Simulation summary

Crystal  Symmetry  Method  Result
monoclinic Y3RuBi  P21/m  r2SCAN+rVV10  field gradient Vzz (Ru) -6.23 ×10²¹ V/m²; field gradient's asymmetry (Ru) 0.43; quadrupole coupling size (Ru) 69.3 MHz; highest NQR line (Ru) 20.1 MHz; field gradient Vzz (Bi) 21.1 ×10²¹ V/m²; field gradient's asymmetry (Bi) 0.76
tetragonal Rh2AuGa  P4/mmm  r2SCAN  field gradient Vzz (Rh) 1.14 ×10²¹ V/m²; field gradient's asymmetry (Rh) 0.00; field gradient Vzz (Ga) -1.14 ×10²¹ V/m²; field gradient's asymmetry (Ga) 0.00; quadrupole coupling size (Ga) 4.71 MHz; highest NQR line (Ga) 2.35 MHz
rhombohedral Y4Ag2AuAl  R-3m  r2SCAN  field gradient Vzz (Ag) 0.89 ×10²¹ V/m²; field gradient's asymmetry (Ag) 0.00; field gradient Vzz (Al) -0.61 ×10²¹ V/m²; field gradient's asymmetry (Al) 0.00; quadrupole coupling size (Al) 2.16 MHz; highest NQR line (Al) 0.649 MHz
RbNa2Fe3(P2O7)2Cl  C2/c  r2SCAN+U  field gradient Vzz (Rb) 3.76 ×10²¹ V/m²; field gradient's asymmetry (Rb) 0.36; quadrupole coupling size (Rb) 12.1 MHz; highest NQR line (Rb) 6.20 MHz; field gradient Vzz (Na) -0.83 ×10²¹ V/m²; field gradient's asymmetry (Na) 0.36
rhombohedral Ag3SbTe3  R-3  r2SCAN+rVV10  field gradient Vzz (Te) -17.2 ×10²¹ V/m²; field gradient's asymmetry (Te) 0.23
rhombohedral TaV3Se8  R-3m  r2SCAN+rVV10  field gradient Vzz (Ta) -16.4 ×10²¹ V/m²; field gradient's asymmetry (Ta) 0.00; quadrupole coupling size (Ta) 1254 MHz; highest NQR line (Ta) 269 MHz; field gradient Vzz (V) 2.63 ×10²¹ V/m²; field gradient's asymmetry (V) 0.42
orthorhombic Mg3Zr2Ga3  Pmmm  r2SCAN  field gradient Vzz (Zr) -1.85 ×10²¹ V/m²; field gradient's asymmetry (Zr) 0.69; quadrupole coupling size (Zr) 7.88 MHz; highest NQR line (Zr) 2.19 MHz
monoclinic TlIn2PaBr8  P2/m  r2SCAN+rVV10  field gradient Vzz (Tl) 8.81 ×10²¹ V/m²; field gradient's asymmetry (Tl) 0.93; field gradient Vzz (In) 8.72 ×10²¹ V/m²; field gradient's asymmetry (In) 0.73; quadrupole coupling size (In) 163 MHz; highest NQR line (In) 25.9 MHz